DFT results

Task: estimate the r²SCAN result for cubic perovskite strontium ferrate(IV) (#221).
Answer: density of electronic states g(E) within roughly 0.2 eV on either side of the Fermi level 0.162 states/eV per atom, spin polarization around the Fermi energy 17.91 % and maximum local spin moment 3.362 Bohr magnetons
In experiments on it, the ordered moment is 2.7 μB (cubic perovskite, for Fe, spiral order, near-stoichiometric oxygen).

Q: What does r²SCAN give for Al$_{3}$As$_{2}$Sb (#156) ((0001) biaxial strain, ε = +1%)?
A: The mean atomic volume is 25.4 Å³ per atom.